Calculated properties

A C atom (bonded to 3 H and N; C-N 1.49 Å; one of 2 alike) of intact adsorbed ZrCp(NMe2)3 on bare (0001) β-Si3N4 (coverage 0.67 per nm²) was studied in r2SCAN ΔSCF on r2SCAN+rVV10 geometries (remark: its lab check passed, but had no case like this; the surface is metastable, as it has a lower form; partly dissociated, with a bond stretched by over 18%), where its core-level C 1s binding energy (from the vacuum level of the adsorbate-free surface, calibrated to one measured line) equals 291.18 eV.
A C atom (bonded to 2 H, O and C; one of 4 alike) of intact adsorbed Si(OEt)4 on OH-terminated m-ZrO2(-111) (4.5 bridging OH nm⁻²) (coverage 0.75 per nm²) was studied in PBEsol ΔSCF on r2SCAN+rVV10 geometries (remark: its lab check passed, but had no case like this; a bond of the surface opens), where its core-level C 1s binding energy (from the vacuum level of the adsorbate-free surface, calibrated to one measured line) equals 291.35 eV.
Within HSE06 ΔSCF on r2SCAN+rVV10 geometries, a C atom (in C4H9O; bonded to O and 3 C) of the adsorbed product of the step OH* + tBuOH → OtBu* + H2O on hydroxylated wurtzite ZnO(0001) (5.6 bridging OH/nm²) (coverage 0.92 per nm²) (remark: the slab has an unscreened polarization field; the slab's own field lowers the top's lines by roughly 0.2 eV against the substrate's; the product may have lower forms) is found to have a core-level C 1s binding energy (from the vacuum level of the adsorbate-free surface, calibrated to one measured line) of 290.08 eV.
A C atom (in C2CoNO3; bonded to O and Co; one of 2 alike) of the adsorbed product of the step Co(CO)3(NO) → Co(CO)2(NO)* + CO on (-111)-oriented monoclinic HfO2 after surface hydroxylation (2.3 × 10¹⁴ terminal and 2.3 × 10¹⁴ bridging OH groups/cm²) (coverage 0.76 per nm²) was studied in HSE06 ΔSCF on r2SCAN+rVV10 geometries (remark: its lab check passed, but had no case like this; the product may have lower forms; less sure, as electrons probably drifted into a level that the hole pulls down), where its core-level C 1s binding energy (from the vacuum level of the adsorbate-free surface, calibrated to one measured line) equals 292.55 eV.
Within HSE06 ΔSCF on r2SCAN+rVV10 geometries, a C atom (bonded to H, O and 2 C; one of 4 alike) of intact adsorbed Ti(OiPr)4 on Al2O3 (amorphous, 7.2 surface OH per nm²) (coverage 0.45 per nm²) (remark: its lab check passed, but had no case like this; one small patch, and a learned potential made the glass; the surface is metastable, as it has a lower form; a bond of the surface opens) is found to have a core-level C 1s binding energy (from the vacuum level of the adsorbate-free surface, calibrated to one measured line) of 291.75 eV.
A C atom (in C7H17HfN2O2; bonded to 3 H and C; one of 2 alike) of the adsorbed product of the step O-Hf(NEtMe)3* + HCOOH → O-Hf(NEtMe)2(O2CH)* + HNEtMe (earlier: Hf(NEtMe)4 binds at O-H and loses NEtMe as HNEtMe) on OH-terminated α-cristobalite SiO2(101) bearing 4.9 single Si–OH groups per square nanometer (coverage 0.61 per nm²) was studied in PBEsol ΔSCF on r2SCAN+rVV10 geometries (remark: its lab check passed, but had no case like this; the product may have lower forms), where its core-level C 1s binding energy (from the vacuum level of the adsorbate-free surface, calibrated to one measured line) equals 289.83 eV.
Within r2SCAN ΔSCF on r2SCAN+rVV10 geometries, a C atom (bonded to 3 C) of intact adsorbed Ru(EtCp)2 on clean (100) surface of copper (coverage 0.99 per nm²) (remark: its lab check passed, but had no case like this; partly dissociated, with a bond stretched by over 18%) is found to have a core-level C 1s binding energy (from the Fermi level, calibrated to one measured line) of 284.53 eV.
Within HSE06 ΔSCF on r2SCAN+rVV10 geometries, a C atom (bonded to 3 H and Pt; one of 3 alike) of intact adsorbed Pt(MeCp)Me3 on bare Ge(100), with buckled dimers (p(2×2)) (coverage 0.78 per nm²) (remark: its lab check passed, but had no case like this; partly dissociated, with a bond stretched by over 18%; at best metastable, as a reacted form is lower) is found to have a core-level C 1s binding energy (from the vacuum level of the adsorbate-free surface, calibrated to one measured line) of 288.08 eV.